Formula  Symmetry  Case  Theory  Remark  Formation energy [eV]
ordered WSe0.25Te1.75  #6  neutral tellurium-site vacancy (VTe) (site 6 of 7), 24-atom cell, μi = μi(pure element)  PET-MAD-S 1.6 (machine-learned potential)  doubtful: it includes the strain energy of another functional's geometry  2.5
α-SnS  -  neutral lithium at an interstitial site (Li_i), S-rich limit, 32-atom supercell  rVV10  -  -0.3
CaCdF4  R-3m  neutral Cd interstitial, 24-atom cell, from the pure elements  PBE+D3(BJ)  doubtful: it includes the strain energy of another functional's geometry  3.7
Ni2Zn3Si  Fd-3m  neutral Zn vacancy, 24-atom cell, from the pure elements  PET-OMat-S (machine-learned potential)  -  1.1
KH3F4  R-3c  neutral F vacancy (next to 1 H), 32-atom cell, from the pure elements  SevenNet-l3i5 (machine-learned potential)  -  6.0
HfZrTi2O8 (hafnium zirconium titanium oxide)  #119  neutral titanium-site vacancy (VTi) (site 2 of 2), 36-atom cell, μi = μi(pure element)  GGA-PBE  -  14.4
As5 In6 Sb1  #6  neutral indium-site vacancy (VIn) (site 5 of 6), 24-atom cell, μi = μi(pure element)  r2SCAN meta-GGA  doubtful  3.7
BaSrRu2O6  Amm2  neutral O vacancy (site 3 of 4), 30-atom cell, from the pure elements  GGA-PBEsol  -  3.6
Ge3 Si7 V1 W4  #8  neutral silicon-site vacancy (v_Si) (site 6 of 7), 30-atom cell, μi = μi(pure element)  GGA-PBE  doubtful: it includes the strain energy of another functional's geometry  2.5
ordered Ge0.75Si0.25  #156  neutral antisite germanium on the silicon sublattice (GeSi) (site 1 of 3), Ge-rich limit, 36-atom supercell  SevenNet-0 (machine-learned potential)  -  0.0
ordered In0.75Ga0.25P  #1  neutral indium-site vacancy (VIn) (site 2 of 3), 32-atom cell, μi = μi(pure element)  r2SCAN+D4  doubtful: it includes the strain energy of another functional's geometry  4.7
TiMoPd2Si4 (titanium molybdenum palladium silicide)  #123  neutral titanium-site vacancy (VTi), 32-atom cell, μi = μi(pure element)  PET-MAD-S 1.6 (machine-learned potential)  -  1.9
NbMo3CN3  P3m1  neutral Nb-on-Mo antisite (site 1 of 3), 32-atom cell, from the pure elements  GGA-PBEsol  -  -1.6
Ge2SbGaTe5  P3m1  neutral Te vacancy (next to 3 Ga), 36-atom cell, from the pure elements  rev-vdW-DF2  -  1.0
rock-salt NaCl  Fm-3m  neutral Li interstitial, 32-atom cell, Na-rich  GGA-PBE  doubtful: it includes the strain energy of another functional's geometry  2.3
TiTaAl6  Cmmm  neutral Ti-on-Ta antisite, 32-atom cell, from the pure elements  GGA-PBEsol  -  -0.3
Hg2 S3 Se1 Zn2  #25  neutral selenium-site vacancy (VSe), 32-atom cell, μi = μi(pure element)  PET-OMAD-S+D3(BJ) (machine-learned potential)  -  1.7
HfTiZr2O8 (hafnium titanium zirconium oxide)  #121  neutral antisite titanium on the zirconium sublattice (TiZr), 48-atom cell, μi = μi(pure element)  r2SCAN+rVV10  -  1.5
NaZnAs (sodium zinc arsenide)  #129  neutral oxygen at an interstitial site (O_i), 24-atom cell, μi = μi(pure element)  DFT-LDA  doubtful: it includes the strain energy of another functional's geometry  -2.0
Mo3 Se6 Te2 W1  #156  neutral antisite tungsten on the molybdenum sublattice (WMo) (site 1 of 3), 36-atom cell, μi = μi(pure element)  rVV10  doubtful: it includes the strain energy of another functional's geometry  0.5
Ge4 S1 Se2 Te1  #6  neutral tellurium-site vacancy (VTe), 32-atom cell, μi = μi(pure element)  rev-vdW-DF2  -  1.6
ordered MoS0.25Se1.75  #6  neutral interstitial molybdenum (Mo_i), 24-atom cell, μi = μi(pure element)  PBE+D3(BJ)  -  2.5
Ge5 Si9  #5  neutral germanium-site vacancy (VGe) (site 2 of 3), Si-rich limit, 28-atom supercell  GGA-PBE  -  3.5
YSc2Al3N6 (yttrium scandium aluminum nitride)  #12  neutral nitrogen-site vacancy (VN) (site 2 of 2), 36-atom cell, μi = μi(pure element)  vdW-DF  doubtful: it includes the strain energy of another functional's geometry  4.2